an adlayer of CN on Al-terminated D023-ZrAl3(110), 1.47 nm² cell
functional: rev-vdW-DF2
remark: the surface itself rearranges; may be far too high, as forms that rebuild the surface were set aside
work function (9.5 per nm²): 4.71 eV

elementary step SiH3Cl* → SiH2Cl* + H* on NbSi2(10-12) (Si termination) with CH3 pre-adsorbed at 7.8 per nm², 1.53 nm² cell
functional: rev-vdW-DF2
remark: this method missed its lab check on clean surfaces' barriers; the surface itself rearranges; the layer rearranges into a higher form than its reference, and a lower one may exist; may include a further rebuilding of the surface
activation barrier from the adsorbed reactant: 0.05 eV
reverse activation barrier from the separately adsorbed products: 0.56 eV
energy of the transition state less that on the clean surface, both relative to the gas: 0.70 eV

TiCl4/Ti-covered γ-TiAl(110) (Al-terminated, 19.0 Ti/nm²), 1.37 nm² cell
functional: rev-vdW-DF2
remark: the surface itself rearranges; the layer rearranges into a lower form than its reference; an adsorbed state may be short-lived; it may split as it lands
shortest bond from adsorbate Ti to surface Ti: 2.67 Å
shortest bond from adsorbate Cl to surface Ti: 2.44 Å
longest Ti-Cl bond length within the adsorbate: 2.66 Å

4H-SiC (space group P63mc), interstitial Au, 4H polytype, charge 0, spin 1/2, about C1 symmetry, nucleus: Si with 4 C at 1.81 to 1.90 Å, 2.69 Å from the atom with the most spin
functional: HSE06
remark: this charge is never the stable one
net spin on the atom (in its Voronoi cell): 0.044 electrons
net s spin on the atom (in its PAW sphere): 0.002 electrons
net p spin on the atom (in its PAW sphere): -0.001 electrons
net d spin on the atom (in its PAW sphere): 0.012 electrons